formula; space group; case; theory; remark; surface energy per unit area [J/m^2]
Fe1 Ge4 Ni1 Y2; Amm2; (010)-oriented surface, 10.2 Å thick; DFT (PBEsol); doubtful: the cells may differ in a second way, such as a distortion that only some of them made, so their differences needn't come from the stated change; 1.38
rubidium (Rb); I4/mmm; (001)-oriented surface, 21.3 Å thick; MS1; doubtful: it includes the strain energy of another functional's geometry; 0.09
In2 Pd3 Sb1; Cmcm; (110)-oriented surface, 12.2 Å thick; DFT (PBEsol); -; 1.04
Cu3In; I4/mmm; (100) surface, 7.6 Å film; DFT (r2SCAN); -; 1.28